Relaxed structures from a DFT study of interstitial Ag at the Zn core of the 30° Shockley partial in ZnS (F-43m)

They can include metastable forms and reference structures, such as a clean host or a free molecule. Learned potentials proposed many of the starting structures, and made any amorphous part.

The defect in the perfect supercell (AgS288Zn288), relaxed in r2SCAN:
577
Lattice="19.8046 -18.672 0 19.8046 18.672 0 0 0 15.2456" pbc="T T T"
S 19.808 -16.336 0
Zn 22.012 -15.559 0
S 15.411 -13.192 0
S 22.003 -13.227 0
Zn 24.204 -12.454 0
Zn 17.616 -12.429 0
S 11 -10.099 0
S 17.604 -10.101 0
S 24.195 -10.122 0
Zn 26.394 -9.356 0
Zn 13.202 -9.325 0
Zn 19.806 -9.331 0
S 13.201 -6.994 0
S 19.799 -6.999 0
S 26.378 -7.022 0
Zn 28.578 -6.284 -0.001
Zn 8.803 -6.218 0
Zn 15.401 -6.219 0
Zn 21.997 -6.225 0
S 8.804 -3.885 0
S 15.4 -3.887 0
S 21.992 -3.892 0
S 28.477 -3.936 0
Zn 30.59 -3.191 0.006
Zn 4.411 -3.11 0
Zn 11.004 -3.108 0
Zn 17.6 -3.111 0
Zn 24.186 -3.111 0
Ag 32.996 -2.329 -0.001
S 4.406 -0.777 0
S 11.003 -0.775 0
S 17.602 -0.778 0
S 24.198 -0.779 0
S 37.421 -0.776 0.001
S 30.76 -0.743 0
Zn 0.02 0.005 0.001
Zn 6.607 0.001 0
Zn 13.204 0 0
Zn 19.801 -0.002 0
Zn 26.392 0.004 -0.001
Zn 33.013 0.233 0.003
S 6.603 2.334 0
S 13.204 2.334 0
S 19.805 2.331 0
S 26.404 2.335 0
S 33.007 2.474 0
Zn 8.804 3.11 0
Zn 15.405 3.107 0
Zn 22.003 3.111 0
Zn 28.598 3.125 0
Zn 35.255 3.159 0
S 8.802 5.444 0
S 15.406 5.441 0
S 22.007 5.444 0
S 28.605 5.454 0
Zn 11.003 6.215 0
Zn 17.608 6.214 0
Zn 24.205 6.225 0
Zn 30.799 6.244 0
S 17.61 8.549 -0.001
S 11.001 8.552 0
S 24.208 8.558 0
Zn 13.204 9.315 0
Zn 19.81 9.33 -0.001
Zn 26.407 9.34 0
S 13.205 11.658 0
S 19.811 11.666 -0.001
S 26.408 11.673 0
Zn 15.415 12.401 -0.001
Zn 22.013 12.446 -0.001
S 22.015 14.78 0
Zn 17.653 15.565 -0.001
Zn 18.719 -15.548 1.908
S 18.706 -13.218 1.906
S 25.304 -13.228 1.906
Zn 14.305 -12.429 1.911
Zn 20.909 -12.445 1.907
S 14.301 -10.1 1.907
S 20.901 -10.113 1.906
S 27.5 -10.121 1.906
Zn 9.9 -9.325 1.906
Zn 16.503 -9.328 1.907
Zn 23.1 -9.339 1.907
S 9.902 -6.994 1.905
S 16.5 -6.997 1.906
S 23.093 -7.006 1.907
S 29.695 -7.016 1.907
Zn 31.901 -6.275 1.913
Zn 12.102 -6.218 1.906
Zn 18.7 -6.222 1.906
Zn 25.29 -6.233 1.91
S 5.507 -3.889 1.905
S 12.102 -3.885 1.905
S 18.697 -3.89 1.906
S 25.272 -3.897 1.913
S 31.882 -3.926 1.946
Zn 7.707 -3.108 1.905
Zn 14.302 -3.11 1.906
Zn 20.895 -3.113 1.907
Zn 27.453 -3.105 1.944
S 1.109 -0.778 1.907
S 7.705 -0.775 1.906
S 14.303 -0.777 1.906
S 20.901 -0.78 1.905
S 27.489 -0.776 1.911
S 34.134 -0.742 1.945
Zn 3.311 0.002 1.907
Zn 9.905 0.001 1.906
Zn 16.503 -0.002 1.906
Zn 23.097 0 1.906
Zn 29.677 0.021 1.934
Zn 36.353 0.022 1.913
S 3.303 2.334 1.906
S 9.903 2.335 1.906
S 16.505 2.332 1.905
S 23.104 2.333 1.905
S 36.317 2.349 1.908
S 29.699 2.35 1.912
Zn 5.504 3.111 1.906
Zn 12.104 3.109 1.906
Zn 18.705 3.107 1.905
Zn 25.301 3.115 1.906
Zn 31.882 3.161 1.945
S 12.104 5.443 1.906
S 18.708 5.44 1.905
S 25.306 5.447 1.905
S 31.901 5.481 1.913
Zn 7.7 6.216 1.906
Zn 14.305 6.214 1.906
Zn 20.907 6.22 1.905
Zn 27.503 6.232 1.907
S 14.307 8.55 1.907
S 20.909 8.555 1.904
S 27.506 8.563 1.905
Zn 9.896 9.316 1.907
Zn 16.511 9.315 1.907
Zn 23.109 9.335 1.905
S 16.515 11.654 1.909
S 23.11 11.669 1.905
Zn 18.717 12.439 1.907
Zn 25.31 12.45 1.905
S 18.724 14.777 1.91
Zn 20.927 15.56 1.907
Zn 34.211 -3.184 2.081
S 19.809 -16.335 3.813
Zn 22.012 -15.557 3.813
S 15.402 -13.219 3.813
S 22.006 -13.225 3.812
Zn 17.605 -12.442 3.813
Zn 24.206 -12.449 3.812
S 10.999 -10.097 3.814
S 17.6 -10.111 3.812
S 24.202 -10.115 3.812
Zn 13.201 -9.326 3.814
Zn 19.801 -9.335 3.812
Zn 26.402 -9.341 3.812
S 13.2 -6.994 3.812
S 19.797 -7.003 3.812
S 26.399 -7.005 3.812
Zn 8.803 -6.218 3.811
Zn 15.401 -6.22 3.812
Zn 21.996 -6.227 3.814
Zn 28.597 -6.231 3.816
S 8.805 -3.885 3.81
S 15.4 -3.887 3.812
S 21.989 -3.893 3.814
S 28.589 -3.893 3.818
Zn 4.413 -3.11 3.811
Zn 11.004 -3.108 3.811
Zn 17.599 -3.112 3.812
Zn 24.182 -3.112 3.821
Zn 30.779 -3.104 3.848
S 4.407 -0.777 3.812
S 11.004 -0.775 3.811
S 17.602 -0.779 3.811
S 24.195 -0.779 3.814
S 30.801 -0.773 3.817
S 37.426 -0.778 3.82
Zn 0.021 0.005 3.816
Zn 6.607 0.002 3.812
Zn 13.204 0 3.811
Zn 19.801 -0.003 3.811
Zn 26.388 0.006 3.82
Zn 32.992 0.023 3.846
S 6.603 2.335 3.812
S 13.204 2.333 3.811
S 19.805 2.33 3.81
S 26.401 2.337 3.813
S 33.004 2.351 3.818
Zn 8.804 3.111 3.812
Zn 15.405 3.107 3.811
Zn 22.003 3.11 3.811
Zn 28.595 3.127 3.821
Zn 35.211 3.123 3.816
S 8.802 5.445 3.812
S 15.406 5.441 3.811
S 22.007 5.443 3.81
S 28.603 5.456 3.814
Zn 11.003 6.216 3.812
Zn 17.608 6.212 3.811
Zn 24.205 6.225 3.811
Zn 30.798 6.247 3.822
S 17.612 8.547 3.812
S 11.002 8.553 3.813
S 24.208 8.558 3.81
Zn 13.206 9.315 3.816
Zn 19.811 9.328 3.811
Zn 26.407 9.34 3.811
S 13.208 11.655 3.819
S 19.814 11.664 3.811
S 26.409 11.673 3.81
Zn 15.419 12.386 3.827
Zn 22.015 12.445 3.811
S 22.018 14.78 3.812
Zn 17.667 15.566 3.827
S 35.274 -3.937 3.905
Zn 18.708 -15.556 5.718
S 18.703 -13.225 5.717
S 25.306 -13.225 5.718
Zn 14.301 -12.44 5.719
Zn 20.905 -12.447 5.718
S 14.3 -10.109 5.718
S 20.901 -10.114 5.717
S 27.505 -10.114 5.717
Zn 9.898 -9.324 5.72
Zn 16.501 -9.332 5.718
Zn 23.101 -9.338 5.718
S 9.9 -6.993 5.718
S 16.499 -7 5.718
S 23.099 -7.004 5.718
S 29.706 -7.004 5.717
Zn 12.101 -6.218 5.718
Zn 18.698 -6.224 5.718
Zn 25.297 -6.227 5.719
Zn 31.906 -6.233 5.721
S 5.511 -3.889 5.715
S 12.102 -3.886 5.717
S 18.696 -3.891 5.718
S 25.293 -3.892 5.719
S 31.908 -3.894 5.725
Zn 7.709 -3.107 5.716
Zn 14.301 -3.11 5.717
Zn 20.893 -3.113 5.72
Zn 27.487 -3.11 5.726
S 1.112 -0.779 5.721
S 7.706 -0.774 5.717
S 14.302 -0.777 5.717
S 20.899 -0.78 5.718
S 27.499 -0.777 5.719
S 34.112 -0.777 5.725
Zn 3.313 0.003 5.719
Zn 9.906 0.002 5.717
Zn 16.502 -0.003 5.717
Zn 23.095 0.001 5.719
Zn 29.694 0.009 5.726
Zn 36.317 0.005 5.722
S 3.304 2.336 5.718
S 9.904 2.335 5.717
S 16.505 2.33 5.716
S 23.102 2.334 5.717
S 29.702 2.34 5.719
S 36.309 2.336 5.717
Zn 5.505 3.114 5.718
Zn 12.105 3.109 5.717
Zn 18.705 3.104 5.716
Zn 25.298 3.116 5.719
Zn 31.898 3.129 5.726
S 12.104 5.444 5.718
S 18.709 5.437 5.715
S 25.304 5.448 5.718
S 31.903 5.458 5.72
Zn 7.702 6.223 5.717
Zn 14.306 6.213 5.718
Zn 20.907 6.219 5.716
Zn 27.5 6.233 5.72
S 14.309 8.548 5.72
S 20.911 8.552 5.715
S 27.505 8.564 5.718
Zn 9.901 9.331 5.718
Zn 16.514 9.31 5.721
Zn 23.11 9.334 5.716
S 16.524 11.646 5.729
S 23.113 11.668 5.715
Zn 18.722 12.436 5.72
Zn 25.312 12.45 5.716
S 18.734 14.772 5.729
Zn 20.932 15.56 5.721
Zn 34.098 -3.105 5.756
S 19.807 -16.338 7.623
Zn 22.009 -15.558 7.623
S 15.402 -13.223 7.623
S 22.005 -13.225 7.623
Zn 17.604 -12.445 7.623
Zn 24.206 -12.448 7.623
S 10.999 -10.104 7.623
S 17.601 -10.113 7.623
S 24.203 -10.114 7.623
Zn 13.2 -9.329 7.623
Zn 19.801 -9.336 7.623
Zn 26.403 -9.338 7.623
S 13.2 -6.998 7.623
S 19.799 -7.003 7.623
S 26.403 -7.003 7.623
Zn 8.802 -6.216 7.623
Zn 15.4 -6.222 7.623
Zn 21.998 -6.226 7.623
Zn 28.601 -6.228 7.623
S 8.805 -3.884 7.623
S 15.398 -3.889 7.623
S 21.995 -3.892 7.623
S 28.6 -3.891 7.623
S 35.228 -3.904 7.621
Zn 4.42 -3.109 7.622
Zn 11.004 -3.108 7.623
Zn 17.597 -3.112 7.623
Zn 24.191 -3.112 7.623
Zn 30.796 -3.11 7.623
S 4.41 -0.776 7.623
S 11.004 -0.775 7.623
S 17.6 -0.78 7.623
S 24.198 -0.778 7.623
S 30.804 -0.776 7.623
S 37.416 -0.78 7.623
Zn 0.011 0.002 7.623
Zn 6.61 0.004 7.623
Zn 13.204 0 7.623
Zn 19.799 -0.003 7.623
Zn 26.395 0.004 7.623
Zn 33.002 0.01 7.624
S 6.605 2.337 7.623
S 13.204 2.333 7.623
S 19.804 2.33 7.622
S 26.401 2.337 7.623
S 33.006 2.34 7.623
Zn 8.805 3.113 7.623
Zn 15.405 3.105 7.623
Zn 22.001 3.111 7.623
Zn 28.598 3.121 7.623
Zn 35.209 3.118 7.623
S 8.803 5.447 7.623
S 15.408 5.438 7.623
S 22.005 5.444 7.623
S 28.603 5.452 7.623
Zn 11.004 6.221 7.622
Zn 17.61 6.206 7.622
Zn 24.203 6.226 7.623
Zn 30.8 6.237 7.623
S 17.617 8.539 7.622
S 11.004 8.557 7.622
S 24.207 8.558 7.622
Zn 13.206 9.326 7.622
Zn 19.815 9.325 7.622
Zn 26.405 9.342 7.622
S 13.208 11.664 7.622
S 19.821 11.659 7.622
S 26.408 11.674 7.622
Zn 15.41 12.43 7.622
Zn 22.02 12.444 7.622
S 22.028 14.778 7.622
Zn 17.623 15.56 7.622
Zn 18.708 -15.557 9.528
S 18.703 -13.225 9.528
S 25.306 -13.225 9.528
Zn 14.301 -12.44 9.527
Zn 20.905 -12.447 9.528
S 14.3 -10.109 9.528
S 20.902 -10.114 9.528
S 27.506 -10.114 9.528
Zn 9.898 -9.324 9.526
Zn 16.501 -9.333 9.528
Zn 23.102 -9.338 9.528
S 9.9 -6.993 9.528
S 16.499 -7 9.528
S 23.099 -7.004 9.528
S 29.706 -7.004 9.528
Zn 12.101 -6.218 9.528
Zn 18.698 -6.224 9.527
Zn 25.297 -6.227 9.527
Zn 31.906 -6.233 9.524
S 5.511 -3.889 9.529
S 12.102 -3.886 9.528
S 18.696 -3.891 9.528
S 25.294 -3.892 9.526
S 31.908 -3.894 9.521
Zn 7.709 -3.107 9.529
Zn 14.301 -3.11 9.528
Zn 20.892 -3.113 9.526
Zn 27.488 -3.111 9.521
Zn 34.098 -3.105 9.486
S 1.112 -0.779 9.526
S 7.706 -0.774 9.529
S 14.302 -0.777 9.529
S 20.898 -0.78 9.528
S 27.499 -0.777 9.527
S 34.112 -0.777 9.522
Zn 3.312 0.003 9.527
Zn 9.906 0.002 9.529
Zn 16.502 -0.003 9.529
Zn 23.095 0.001 9.526
Zn 29.694 0.009 9.521
Zn 36.316 0.005 9.525
S 3.304 2.336 9.528
S 9.904 2.335 9.528
S 16.505 2.33 9.529
S 23.102 2.334 9.528
S 29.703 2.34 9.527
S 36.309 2.335 9.528
Zn 5.505 3.114 9.528
Zn 12.105 3.109 9.528
Zn 18.705 3.105 9.529
Zn 25.298 3.117 9.527
Zn 31.899 3.128 9.521
S 12.104 5.443 9.527
S 18.709 5.437 9.529
S 25.303 5.449 9.528
S 31.903 5.457 9.527
Zn 7.702 6.223 9.528
Zn 14.306 6.213 9.527
Zn 20.907 6.219 9.529
Zn 27.5 6.233 9.526
S 14.309 8.548 9.525
S 20.911 8.553 9.53
S 27.505 8.564 9.528
Zn 9.901 9.331 9.527
Zn 16.514 9.31 9.522
Zn 23.11 9.334 9.529
S 16.524 11.645 9.513
S 23.113 11.668 9.53
Zn 18.722 12.436 9.524
Zn 25.312 12.45 9.529
S 18.736 14.772 9.514
Zn 20.933 15.56 9.522
S 35.277 -3.938 11.333
S 19.809 -16.336 11.433
Zn 22.012 -15.557 11.433
S 15.402 -13.219 11.433
S 22.006 -13.225 11.433
Zn 17.605 -12.442 11.433
Zn 24.206 -12.449 11.433
S 10.999 -10.098 11.431
S 17.601 -10.111 11.433
S 24.202 -10.115 11.433
Zn 13.201 -9.326 11.432
Zn 19.801 -9.335 11.433
Zn 26.402 -9.341 11.433
S 13.2 -6.995 11.433
S 19.797 -7.003 11.433
S 26.399 -7.005 11.433
Zn 8.803 -6.217 11.434
Zn 15.401 -6.22 11.433
Zn 21.996 -6.227 11.432
Zn 28.597 -6.232 11.429
S 8.805 -3.885 11.435
S 15.4 -3.887 11.434
S 21.989 -3.893 11.431
S 28.591 -3.893 11.428
Zn 4.414 -3.11 11.434
Zn 11.004 -3.108 11.434
Zn 17.599 -3.112 11.434
Zn 24.182 -3.112 11.424
Zn 30.782 -3.107 11.403
S 4.407 -0.777 11.434
S 11.004 -0.775 11.434
S 17.602 -0.779 11.434
S 24.195 -0.779 11.431
S 30.801 -0.775 11.429
S 37.424 -0.778 11.427
Zn 0.02 0.005 11.43
Zn 6.607 0.002 11.434
Zn 13.204 0 11.434
Zn 19.8 -0.003 11.434
Zn 26.388 0.006 11.425
Zn 32.993 0.023 11.403
S 6.603 2.335 11.434
S 13.204 2.333 11.434
S 19.805 2.33 11.435
S 26.401 2.337 11.432
S 33.005 2.35 11.428
Zn 8.804 3.111 11.434
Zn 15.405 3.107 11.434
Zn 22.003 3.111 11.435
Zn 28.595 3.127 11.425
Zn 35.211 3.123 11.43
S 8.802 5.445 11.433
S 15.406 5.441 11.434
S 22.007 5.444 11.435
S 28.603 5.457 11.432
Zn 11.003 6.217 11.433
Zn 17.608 6.212 11.434
Zn 24.205 6.225 11.435
Zn 30.798 6.247 11.424
S 17.612 8.546 11.432
S 11.002 8.553 11.432
S 24.208 8.558 11.435
Zn 13.206 9.316 11.43
Zn 19.811 9.328 11.434
Zn 26.407 9.34 11.434
S 13.209 11.655 11.426
S 19.814 11.664 11.433
S 26.409 11.673 11.435
Zn 15.42 12.386 11.416
Zn 22.015 12.446 11.434
S 22.019 14.78 11.432
Zn 17.669 15.566 11.417
Zn 34.22 -3.191 13.163
Zn 18.719 -15.549 13.338
S 18.706 -13.219 13.339
S 25.304 -13.228 13.339
Zn 14.305 -12.429 13.335
Zn 20.908 -12.445 13.339
S 14.301 -10.1 13.338
S 20.901 -10.113 13.339
S 27.5 -10.121 13.339
Zn 9.9 -9.325 13.339
Zn 16.503 -9.328 13.338
Zn 23.1 -9.339 13.338
S 9.902 -6.994 13.34
S 16.5 -6.997 13.339
S 23.093 -7.006 13.338
S 29.696 -7.016 13.338
Zn 31.903 -6.271 13.333
Zn 12.102 -6.218 13.339
Zn 18.7 -6.222 13.339
Zn 25.29 -6.232 13.335
S 5.507 -3.889 13.34
S 12.102 -3.885 13.34
S 18.697 -3.89 13.339
S 25.272 -3.897 13.333
S 31.885 -3.925 13.303
Zn 7.707 -3.108 13.34
Zn 14.302 -3.11 13.34
Zn 20.895 -3.113 13.339
Zn 27.453 -3.105 13.301
S 1.109 -0.778 13.339
S 7.704 -0.775 13.34
S 14.303 -0.777 13.34
S 20.9 -0.78 13.34
S 27.488 -0.777 13.334
S 34.133 -0.746 13.304
Zn 3.311 0.002 13.34
Zn 9.905 0.001 13.34
Zn 16.503 -0.002 13.34
Zn 23.097 0 13.339
Zn 29.676 0.022 13.31
Zn 36.352 0.021 13.334
S 3.303 2.334 13.339
S 9.903 2.334 13.34
S 16.505 2.332 13.34
S 23.104 2.333 13.34
S 36.316 2.348 13.338
S 29.699 2.351 13.335
Zn 5.505 3.111 13.339
Zn 12.104 3.109 13.34
Zn 18.705 3.107 13.34
Zn 25.301 3.115 13.34
Zn 31.882 3.161 13.301
S 12.104 5.443 13.339
S 18.708 5.44 13.34
S 25.306 5.447 13.34
S 31.901 5.481 13.333
Zn 7.7 6.217 13.339
Zn 14.305 6.213 13.339
Zn 20.907 6.22 13.34
Zn 27.503 6.232 13.339
S 14.307 8.55 13.339
S 20.909 8.555 13.34
S 27.506 8.563 13.34
Zn 9.897 9.317 13.338
Zn 16.511 9.314 13.337
Zn 23.109 9.335 13.34
S 16.515 11.653 13.334
S 23.11 11.669 13.34
Zn 18.717 12.439 13.337
Zn 25.31 12.45 13.34
S 18.724 14.777 13.334
Zn 20.928 15.561 13.337
S 35.257 -3.924 15.243
